Computed values

Q: What does ωB97M-V//ωB97X-D3(BJ) give for gaseous WCl4(OiPr)2 (name: tetrachlorodiisopropoxotungsten)?
A: The contribution of tungsten 5d atomic orbitals to the molecular orbital holding the excess electron in the relaxed anion is 66 %, the contribution of chlorine 3p atomic orbitals to the molecular orbital holding the excess electron in the relaxed anion is 30 % and the RMS radius of the excess-electron orbital in the relaxed anion is 1.8 Å.